Simulation summary

[PBEsol] VPdNi6 (space group P4/mmm), neutral antisite nickel on the palladium sublattice, 32-atom host supercell: density of states N(E) averaged over approximately EF ± 0.4 eV = 1.405 states/eV per atom, degree of spin polarisation around EF = -9.71 %, total spin magnetic moment of the cell = 2.164 μ_B, largest atomic spin magnetic moment = 0.258 μ_B
[r2SCAN+D3(BJ)] Ga2PSb (space group I-42d), (110) surface, 8.2 Å film: electron affinity = 4.0 eV
[MS0] InAlPSb (space group P2_1/m), neutral antisite phosphorus on the antimony sublattice, 32-atom cell, μi = μi(pure element) (remark: doubtful: it includes the strain energy of another functional's geometry): defect formation energy = 0.1 eV
[r2SCAN] TaW4Mo (space group P-3m1): E_form = -0.1 eV/atom
[PBEsol] CsKMnCl4Br2 (space group I-4m2): theoretical density = 3.462 g/cm3, avg. NN distance rNN = 2.584 angstrom, lattice parameter a = 7.176 angstrom, unit cell dimension c = 9.845 angstrom, average nearest-neighbor distance around K (CN = 12) = 3.560 angstrom, average nearest-neighbor distance around Cs (CN = 12) = 3.560 angstrom
[PBEsol] In2AlAs3 (space group P6_3mc), (10-10) slab, 10.9-Å-thick slab: calculated min. direct gap = 0.782 eV
[r2SCAN+SOC] Ti3Rh2Pt2 (space group C2/m), (001) surface, 18.8 Å film (remark: doubtful: it includes the strain energy of another functional's geometry): surface energy γ = 2.1 J/m²
[HSE06] Rb2PdBr4Cl2 (space group I4/mmm), (101) slab, 5.9-Å-thick slab: calculated energy band gap = 2.1 eV
[PET-OMat-S (machine-learned potential)] Zr2FeSi2 (space group P4/mbm): E_form = -0.7 eV/atom
[r2SCAN+D4] Ag6ZnGa (space group P4/mmm), neutral zinc self-interstitial, 32-atom host supercell: density of states N(E) averaged over approximately EF ± 0.4 eV = 0.267 states/eV per atom
[r2SCAN] Zr2TaSe6, neutral tantalum vacancy in a sheet, 36-atom cell, μi = μi(pure element): defect formation energy = 3.6 eV
[PBEsol] Sr3In4Ga2 (space group C2/m), (010) surface, 7.3 Å film: density of states N(E) averaged over approximately EF ± 0.2 eV = 0.705 states/eV per atom
[OFR2] La2MnZnN (space group P4/mmm): density of states N(E) averaged over approximately EF ± 0.4 eV = 0.643 states/eV per atom, largest atomic spin magnetic moment = 3.098 μ_B
[DD-r2SCANH] Y2ScGaN4 (space group C2/m), neutral antisite gallium on the yttrium sublattice, 32-atom host supercell: calculated maximum gap around the Fermi energy = 2.149 eV, calculated energy separation between the highest filled and lowest empty states = 2.149 eV
[MS0] Heusler TiCu2In (space group Fm-3m), neutral antisite titanium on the indium sublattice, 32-atom host supercell: density of states N(E) averaged over approximately EF ± 0.4 eV = 0.536 states/eV per atom
[r2SCAN] Sr4Hf4O11 (space group Pmm2): atomic volume = 14 Å3/atom
[revTPSS] MoPdSe4 (space group P2_1/c): density of states N(E) averaged over approximately EF ± 0.4 eV = 0.588 states/eV per atom
[LDA] HfSn2S6 (space group P-31m), two-dimensional crystal, 3-layer stack: IP = 6.9 eV
[PBEsol] VCr2Mn (space group I4/mmm), cobalt on the manganese site, on 1 of 8 sublattice sites: density of states N(E) averaged over approximately EF ± 0.4 eV = 0.823 states/eV per atom, degree of spin polarisation around EF = 7.48 %, total spin magnetic moment of the cell = 1.338 μ_B, largest atomic spin magnetic moment = 0.965 μ_B
[r2SCAN] orthorhombic NiGe (space group Pnma), (100) surface, 10.6 Å film: surface energy γ = 2.0 J/m²
[r2SCAN] VMoN2 (space group P-6m2), (11-20) slab, 8.4-Å-thick slab: surface energy γ = 2.7 J/m²
[HSE06] SrTaF7 (space group P2_1/m), (010) slab, 3.6-Å-thick slab: calculated energy band gap = 8.2 eV
[PBEsol] Fe2NiPt (space group P4/mmm): atomic volume = 12 Å3/atom
[SCAN+rVV10] Lu2CCl2 (space group C2/m): calculated energy band gap = 1.1 eV